Computed values

Q: What does DFT-r2SCAN give for MgNiSn [P4/nmm]?
A: The interband imaginary permittivity ε″ at 0.5 eV is 55, the interband imaginary permittivity ε″ at 0.75 eV is 36, the interband imaginary permittivity ε″ at 1 eV is 14, the interband imaginary permittivity ε″ at 1.25 eV is 8.9, the interband imaginary permittivity ε″ at 1.5 eV is 8.3 and the interband imaginary permittivity ε″ at 2 eV is 7.0.

Q: What does DFT-r2SCAN give for Hf2Ga [I4/mcm, #140]?
A: The interband imaginary permittivity ε″ at 0.5 eV is 63, the interband imaginary permittivity ε″ at 0.75 eV is 31, the interband imaginary permittivity ε″ at 1 eV is 19, the interband imaginary permittivity ε″ at 1.25 eV is 19, the interband imaginary permittivity ε″ at 1.5 eV is 13 and the interband imaginary permittivity ε″ at 2 eV is 12.

Task: estimate the DFT-r2SCAN result for Mg14ZnSn [Amm2, #38].
Answer: interband imaginary permittivity ε″ at 0.5 eV 184, interband imaginary permittivity ε″ at 0.75 eV 124, interband imaginary permittivity ε″ at 1 eV 75, interband imaginary permittivity ε″ at 1.25 eV 47, interband imaginary permittivity ε″ at 1.5 eV 28 and interband imaginary permittivity ε″ at 2 eV 13

Task: estimate the DFT-r2SCAN result for Ag2CdIn2 [C2/m, #12].
Answer: interband imaginary permittivity ε″ at 3 eV 7.1 and interband imaginary permittivity ε″ at 5 eV 2.1